DFT results

HSE06 predicts that Hf₂LiN₃ (Cmce, #64) has a theoretical energy band gap of 1.40 eV.

r2SCAN gives Sc₂H₃P₃O₉ (P6₃/m, #176) a static relative permittivity of 5.8.